trogtalite (CoSe2); HSEsol; μ_spin(Co): 1.29 μ_B
Co2Na7O6 [C2/c]; revPBE; μ_spin(Co): 2.37 μ_B; μ_spin(O): 0.26 μ_B